Calculated properties

Task: estimate the r²SCAN+D3(BJ)-ATM result for the (110) face of intermetallic Zr4PdAu in P4/mmm (4.7 Å thick).
Answer: electronic density of states near the Fermi level (within about 0.2 eV) 1.241 states/eV per atom

Q: What does DFT-r2SCAN give for the (110) face of intermetallic VMn2Co in Fm-3m (4.0 Å thick) (remark: doubtful)?
A: The spin polarization around the Fermi energy is -32.87 % and the maximum spin magnetic moment on a single atom is 3.579 Bohr magnetons.

Task: estimate the DFT-r2SCAN result for the indium bismuth oxide InBiO2 in R-3m.
Answer: V/N 16.8 Å3/atom

Task: estimate the sX-LDA result for a (11-20) thin film of B1 Rb1 S2 (approximately 8 Å thick, with Na on the outermost Rb sites).
Answer: IP 5.64 eV

Q: What does HSE06+D3(BJ) give for As1 Sb1 in Imm2 (remark: doubtful)?
A: The electronic density of states near the Fermi level (within about 0.4 eV) is 0.078 states/eV per atom.

Task: estimate the r²SCAN+SOC result for the (110) face of intermetallic CaNiGa2 in Cmcm (3.7 Å thick) (remark: doubtful).
Answer: electronic density of states near the Fermi level (within about 0.2 eV) 0.543 states/eV per atom

Q: What does DFT-r2SCAN give for a neutral Sc-site vacancy (next to 6 Hf and 6 Sc) in intermetallic Sc7Hf2 in P-31m (27-atom supercell)?
A: The electronic density of states near the Fermi level (within about 0.4 eV) is 1.533 states/eV per atom.

Task: estimate the DFT-HSE06 result for a neutral native Si interstitial in Ba1 O8 Si2 U1 in Cmcm (24-atom supercell) (remark: doubtful: differences from other cells or methods may come from unequal k-meshes, smearings or other settings).
Answer: maximum spin magnetic moment on a single atom 0.725 Bohr magnetons